Calculated properties

## Rh3Te2 [P2_1/m]
DFT-r2SCAN results
mean Bader charge (Rh): -0.20 e
mean Bader charge (Te): 0.30 e

## ScCo4Ru [F-43m]
DFT-r2SCAN results
mean Bader charge (Sc): 1.57 e
mean Bader charge (Co): -0.25 e
mean Bader charge (Ru): -0.56 e